1. ScAlN2 (R-3m), R-3m order with 38% unlike pairs: GGA-PBEsol energy per atom referenced to the R-3m-ordered phase with 25% unlike pairs -0.091 meV per atom